Calculated properties

DFT-LDA predicts that Mg2NiAl (P63/mmc, #194) (-1.5% uniaxial strain along [1-100]) has a density of states within about 0.2 eV of the Fermi level of 0.328 states/eV per atom. optB88-vdW predicts that Hf4AlC2Se (P-6m2, #187) (+0.75% biaxial strain in the (0001) plane) has a density of states within about 0.2 eV of the Fermi level of 0.200 states/eV per atom. DFT (PBEsol) predicts that SnInO4 (I-4m2, #119) (-3.6% biaxial strain in the (110) plane, other dimensions held) has a density of states within about 0.2 eV of the Fermi level of 1.009 states/eV per atom, an energy relative to the unstrained cell of 32.17 meV/atom and a mean in-plane stress, positive in tension of -10.29 GPa. HSE06 hybrid DFT predicts that Y2TaMoCSi2 (Cm, #8) (on the lattice of Y2CrMoCSi2) has a density of states within about 0.2 eV of the Fermi level of 0.280 states/eV per atom. HSE06 hybrid DFT gives Cd2Sn2HgTe5 (Cm) a density of states within about 0.2 eV of the Fermi level of 0.211 states/eV per atom. r2SCAN-L predicts that B2 CoGa (Pm-3m) (+3.6% uniaxial strain along [001]) (remark: doubtful: the average over energy may be far from the value at the Fermi level itself, and can even change the other way) has a density of states within about 0.2 eV of the Fermi level of 0.557 states/eV per atom. DFT (PBEsol) predicts that FeRhPt (I4mm, #107) (+2.4% shear strain between [001] and [100]) (remark: not the ground state) has a density of states within about 0.2 eV of the Fermi level of 1.322 states/eV per atom, a mean Fermi velocity of 3.401 10⁵ m/s, a spin polarisation near the Fermi level of 25.54 %, a largest spin moment on one atom of 2.601 μB, an energy relative to the unstrained cell of 3.307 meV/atom and a shear stress of 3.333 GPa. HSE06 hybrid DFT gives Co4PdMn (Cm, #8) a density of states within about 0.2 eV of the Fermi level of 0.248 states/eV per atom, a spin polarisation near the Fermi level of -12.55 % and a largest spin moment on one atom of 3.722 μB. MGGAC predicts that ErZn5 (P6/mmm, #191) has a density of states within about 0.2 eV of the Fermi level of 0.542 states/eV per atom, a spin polarisation near the Fermi level of -43.46 % and a largest spin moment on one atom of 2.910 μB. vdW-DF3-opt2 gives Ta2Au2C (R-3m, #166) a density of states within about 0.2 eV of the Fermi level of 0.507 states/eV per atom. PBEsol+SOC predicts that Co3Si (Fm-3m, #225) has a density of states within about 0.2 eV of the Fermi level of 1.409 states/eV per atom, a largest spin moment on one atom of 1.429 μB and a largest orbital moment on one atom, in size of 0.123 μB. MS2 gives CoGaAl (P42/mmc, #131) a density of states within about 0.2 eV of the Fermi level of 0.487 states/eV per atom.